According to at 1064 nm, r2SCAN carried to HSE06's gap by Miller's rule, Sc2Li4Si2O9 (space group P1) (wavelength: 1064) has a largest phase-matched effective d at 1064 nm of 1.54 pm/V, a phase-matched d²/n³ at 1064 nm of 0.54 pm²/V², a powder's d at 1064 nm of 1.46 pm/V and a largest d for like polarisations at 1064 nm of 2.14 pm/V. According to DFT (r2SCAN), BeLiAs (space group P4/nmm) has a density of 3.49 g/cm³, an energy above competing phases of -121 meV/atom and a cohesive energy of 3.33 eV/atom. As measured, it has a density of 3.41 g/cm³ (ZrSiS type, single crystal). At the r2SCAN+rVV10 level, Mn2BaSb2 (space group I4/mmm) shows a hole mass in the heaviest direction of 1.96 mₑ, a holes' distance to the next band at their edge of 0.36 eV, an electrons' least distance to the next band, among the states near their edge of 0.02 eV, a holes' least distance to the next band, among the states near their edge of 0.15 eV, a distance from the electrons' edge to the other spin's of 0.00 eV and a distance from the holes' edge to the other spin's of 0.00 eV. According to DFT (r2SCAN), AlKSe2 (space group I4/mcm) has a density of 3.55 g/cm³, an energy above competing phases of 31 meV/atom and a cohesive energy of 3.70 eV/atom. According to r2SCAN+rVV10, Mg2NCl (magnesium nitride chloride) (space group R-3m) has a net magnetic moment of 0.00 μB per atom. At the DFT (r2SCAN) level, Ir2Lu4Sb3 (space group P-3m1) (remark: the magnetic order is undecided) shows a largest atomic moment of 0.33 μB, a magnetisation of 0.04 T, a size of the spin polarisation at Fermi level of 39 % and a lead of parallel spins over the best other order of 0.0 meV per magnetic atom. At the DFT (r2SCAN) level, InOI (indium oxide iodide) (space group Pmmn) shows a volume of 25.1 Å³ per atom. According to r2SCAN+rVV10, InBiS2 (space group R-3m) has a volume of 25.6 Å³ per atom.